Cu2(HCO3)(NO3)3 [P-1]
functional: r2SCAN+U+rVV10
formation energy from the elements: -0.67 eV/atom

Zn4Be3Si3O12 (211) surface [P-43n, No. 218]
functional: r²SCAN
surface energy: 0.85 J m⁻²